DFT results

[r2SCAN + spin-orbit coupling] In₂AlN₃ [Cmc2₁]: thermopower of the undoped material at 900 K assuming DOS-proportional scattering = -711 μV K⁻¹
[HSE06 + spin-orbit coupling] PdSe₆Br₂ [P1̄]: thermopower of the undoped material at 900 K assuming DOS-proportional scattering = 101 μV K⁻¹
[r2SCAN + spin-orbit coupling] KDyS₂ [R3̄m], electron carriers: thermopower S with 1e+18 carriers/cm³ at 900 K = -681 μV K⁻¹, thermopower S with 1e+19 carriers/cm³ at 900 K = -483 μV K⁻¹, thermopower S with 1e+20 carriers/cm³ at 900 K = -288 μV K⁻¹, thermopower S with 1e+21 carriers/cm³ at 900 K = -119 μV K⁻¹
[DFT-r2SCAN] La₃(TeO₆)(BO₃) [P6₃] (remark: signs depend on the cell's orientation): piezo constant e14 = -0.11 C/m2, piezo constant e15 = 0.16 C/m2, piezo constant e31 = -0.11 C/m2, piezo constant e33 = -0.17 C/m2
[DFT-r2SCAN] olivine-type NaSmGeO₄, at T = 300 K: 50% thermal conductivity accumulation frequency at 100 nm grain size = 65 cm^-1, 90% thermal conductivity accumulation frequency at 100 nm grain size = 177 cm^-1
[DFT-r2SCAN] InNbO₄ [C2/m], at T = 600 K: percentage ratio of third-order to harmonic forces under classical thermal sampling = 20, four-phonon scattering as a percentage of all scattering of heat-carrying phonons = 14, wave-like tunneling share of κ_L in percent = 18
[DFT-r2SCAN] ordered ZnSn₀.₅Ge₀.₅As₂ [I4̄]: ω_max = 268 cm^-1, frequency of the highest longitudinal optical (LO) mode at the Γ point = 268 cm^-1, DOS-weighted average phonon frequency ω_av = 166 cm^-1, Debye temperature Θ_D based on the mean phonon frequency ⟨ω⟩ = 319 K, widest phononic band gap = 0 cm^-1, zero-point energy = 30.9 meV per atom
[HSE06 + spin-orbit coupling] Bi₁₂SnO₂₀ [I23], electron carriers: maximum PF/τ at 300 K = 6.5 ×10¹⁰ W/(m K² s), maximum PF/τ at 600 K = 15 ×10¹⁰ W/(m K² s), maximum PF/τ at 900 K = 21 ×10¹⁰ W/(m K² s)